compound & case & method & remark & initial-state chemical shift of the lanthanum 3d binding energy for one atom 4.3 Å from the centre of the defect, referenced to the perfect lattice [eV] & initial-state chemical shift of the lanthanum 3d binding energy for one atom 5.5 Å from the centre of the defect, referenced to the perfect lattice [eV] & initial-state chemical shift of the lanthanum 3d binding energy for one atom 5.6 Å from the centre of the defect, referenced to the perfect lattice [eV] & initial-state chemical shift of the lanthanum 3d binding energy for one atom 6.1 Å from the centre of the defect, referenced to the perfect lattice [eV] \\
\hline
A-La$_{2}$O$_{3}$ & (O$_{i}$–Y$_{La}$) defect complex, O site (4 × La, 2.37–2.45 Å), q = -2 & DFT (r2SCAN) & such values missed their lab check, which had only other elements & -0.43 & -0.46 & -0.28 & -0.39 \\